Q: What does HSE06 give for orthorhombic Ga2Se3?
A: The formation energy is -0.7 eV/atom.
Experiment gives Ga2Se3 (phase not stated) a formation enthalpy of -406 kJ/mol.

Task: estimate the Boltzmann equation in r2SCAN result for A-type Y2O3 in P-3m1 (temperature: 300).
Answer: mean lattice thermal conductivity in r2SCAN at 300 K 5.8 W/(m K)
Measurements on Y2O3 (cubic, Ia-3) find a thermal conductivity of 14 W/(m K) (polycrystal, 300 K).

Task: estimate the PBEsol, from the optical spectrum result for SrPd2Be2 in I4/mmm (wavelength: 633, thickness: 10).
Answer: plasma energy of the free electrons 4.73 eV

Q: What does DD-r2SCANH with spin-orbit coupling give for Zn2(NH2)F3 in P21/m?
A: The excess of the least direct gap over the band gap by DD-r2SCANH is 0.02 eV.

Task: estimate the r2SCAN+rVV10 result for La3Ac3B2N7 in Cm.
Answer: formation energy -1.5 eV/atom

Task: estimate the PBEsol result for LiLaWH9 in P-6m2.
Answer: density 6.03 g/cm³ and states at Fermi level 0.40 per eV per atom

Task: estimate the HSE06 result for LiSc(CN2)2 in C2/m.
Answer: formation energy -0.8 eV/atom

Q: What does r2SCAN+rVV10 give for RbCl5 in Fmm2?
A: The volume is 31 Å³/atom.

Q: What does r2SCAN give for TlCu3O2 in P-3m1?
A: The electron effective mass is 0.60 m_e.

Q: What does r2SCAN give for Ga2SiS5 in Imm2?
A: The magnetic moment is 0.0 μB/atom.

Q: What does r2SCAN give for YbCuSb in P63/mmc?
A: The density is 8.89 g/cm³, the energy above competing phases is -24 meV/atom and the cohesive energy is 3.60 eV/atom.

Q: What does r2SCAN+rVV10, from the optical spectrum give for ZrICl in P3m1?
A: The plasma energy of the free electrons is 2.50 eV.

Q: What does r2SCAN give for BaPt2O4 in Pnma?
A: The formation energy is -1.3 eV/atom.

Task: estimate the HSE06 result for NaZnBi in P4/nmm.
Answer: theoretical band gap 0.0 eV

Task: estimate the HSE06 result for Cs2KLaF6 in Fm-3m.
Answer: theoretical least direct gap 8.15 eV

Task: estimate the r2SCAN result for Zr2In2Pb5C in R-3m.
Answer: width of the hyperbolic range of photon energy 0.00 eV, chroma C* 4, lightness L* 87, redness a* 3, yellowness b* -2 and least plasma energy over polarisations 2.46 eV